Q: What does r²SCAN give for CuZr2O5 (space group C2)?
A: The mass per unit volume is 5.92 g/cm3, the decomposition energy (negative if stable) is 74 meV atom⁻¹ and the atomization energy per atom is 6.61 eV/atom.

Q: What does r2SCAN+rVV10 give for ordered Cs$_{0.5}$Rb$_{0.5}$Cu$_{2}$F$_{6}$ (space group P2$_{1}$, no. 4)?
A: The formation energy is -2.16 eV/atom.